DFT results

near-interfacial O_i defect in an a-Al2O3/a-InGaZnO4 stack, host a-InGaZnO4, depth from interface 1: 4.4 Å, bonded neighbors: 2 O at q = +2, 2 Ga and 1 Zn at q = -2 by HSE06 (remark: one site in one model; a metastable level; includes a wider rearrangement of the stack; its depth differs with its charge; this method missed its lab check) → +2/+1 trap level above the valence band edge of amorphous InGaZnO4 1.05 eV, CTL (+2/+1) depth below the a-InGaZnO4 CBM 1.57 eV, +2/+1 trap level above the valence band edge of amorphous Al2O3 0.64 eV, CTL (+2/+1) depth below the a-Al2O3 CBM 4.80 eV
near-interface O vacancy with added NH, for a-SiO2 on a-InGaZnO4, at a depth of 0.3 Å in amorphous SiO2 from interface 1 by HSE06 (remark: one site in one model; a metastable level; the passivant doesn't stay bonded at the defect; this method missed its lab check) → +1/0 trap level above the valence band edge of amorphous InGaZnO4 1.73 eV